First-principles data

6R-TaS₂, 2D slab, 4 layers by DFT-r2SCAN → calculated band gap 0.0 eV
Sn₄S₅TeSe₂, 2D slab by DFT-PBEsol → calculated band gap 0.0 eV